Computed values

formula; space group; case; theory; remark; formation energy [eV]
Cd3ZnS2Se2; Cmm2; neutral Cd vacancy (site 1 of 2), 32-atom cell, from the pure elements; PET-MAD-S 1.6 (machine-learned potential); -; 3.65
In5P2As3; Cm; neutral In-site vacancy (V_{In}) (site 5 of 5), 30-atom simulation cell, with respect to the elemental phases; MACE-MPA-0 (machine-learned potential); -; 2.25
Pb2In2KCs; P4mm; neutral K-site vacancy (V_{K}), 24-atom simulation cell, with respect to the elemental phases; PBEsol; -; 1.27
OsTiSr2O6; Fm-3m; neutral Sr-site vacancy (V_{Sr}), 40-atom simulation cell, with respect to the elemental phases; r2SCAN+D3(BJ); doubtful; 5.77
TiZr2Mg2; I4/mmm; neutral Zr self-interstitial (Zr_{i}), 65-atom simulation cell, with respect to the elemental phases; PET-OMat-S (machine-learned potential); -; 2.78
Ga3In3P2As4; P3m1; neutral P antisite on the Ga site (P_{Ga}) (site 3 of 3), 48-atom simulation cell, with respect to the elemental phases; vdW-DF3-opt2; doubtful: it includes the strain energy of another functional's geometry; 1.76
Al4AgTi3; P2/m; neutral Al-site vacancy (V_{Al}) (next to 2 Ag, 4 Al and 6 Ti), 32-atom simulation cell, with respect to the elemental phases; SevenNet-0 (machine-learned potential); -; 1.93
Co2RhHf3; P4/mmm; neutral Co-site vacancy (V_{Co}), 24-atom simulation cell, with respect to the elemental phases; r2SCAN; -; 1.92
La3P2S; P-3m1; neutral P antisite on the S site (P_{S}), 54-atom simulation cell, with respect to the elemental phases; rMS-RPBEl; doubtful: it includes the strain energy of another functional's geometry; 1.09
Ca4Sb2S; I-42d; neutral Sb vacancy, 28-atom cell, from the pure elements; r2SCAN+D3(BJ)-ATM; -; 4.24
BiHgBaNa; F-43m; neutral Hg-site vacancy (V_{Hg}), 32-atom simulation cell, with respect to the elemental phases; PET-MAD-S 1.6 (machine-learned potential); -; 0.14
Au2CaSi2; I4/mmm; neutral Au-site vacancy (V_{Au}), 25-atom simulation cell, with respect to the elemental phases; rev-vdW-DF2; doubtful: it includes the strain energy of another functional's geometry; 0.95